First-principles data

crystal	symmetry	case	method	remark	result
triclinic TiCuAl2	P1, #1	neutral Cu vacancy, 36-atom cell, μ_i = μ_i(pure element)	OFR2	doubtful: it includes the strain energy of another functional's geometry	formation enthalpy 1.2 eV
DyCd	Pm-3m	(110) surface, 5.3 Å film	PBEsol	-	average nearest-neighbour interatomic distance 3.117 Å; distance between the top and bottom atomic planes of the slab 2.594 Å; shortest interatomic distance 3.117 Å